compound  system  method  remark  integrated s spin density within the atom's PAW sphere [electrons]  p-orbital spin population in the atom's PAW sphere [electrons]
low-density non-crystalline InGaZnO4 (mass density 5.53 g/cm³)  O atom (neighbours Ga at 1.82 Å (which has 3 O), Zn at 1.91 Å (4 O), Zn at 1.91 Å (4 O); 3.28 Å from the defect) at an O vacancy (charge +1; the missing O was bonded to 1 Ga and 2 Zn; nearest metals Ga at 1.8 Å, Zn at 1.9 Å, Zn at 2.2 Å, Zn at 3.2 Å and Zn at 3.5 Å)  r2SCAN  a learned potential made the glass; this form is never the stable one in HSE06  0.008  0.060